Simulation summary

Formula; Symmetry; System; Functional; Remark; Excess volume per unit fault area, ΔV/A [angstrom]
CuAu; P4/mmm; antiphase boundary on (111), with a shift of 1/2[10-1]; r2SCAN; rough; 0.02